A surface Mo atom (bonded to H, O and 10 Mo; 1.2 Å below the adsorbate-free surface's top heavy atom) beside reacted BuSH (split into C4H9S (on Mo) and H (on Mo)) on Mo(110)-(2×1) with 0.5 ML of O in threefold hollow sites (coverage 0.89 per nm²) was studied in r2SCAN on r2SCAN+rVV10 geometries (remark: other products may be lower), where its ground-state q_Bader(Mo) equals 0.47 e and its final-state Bader charge of Mo, including the core-hole charge equals 0.01 e.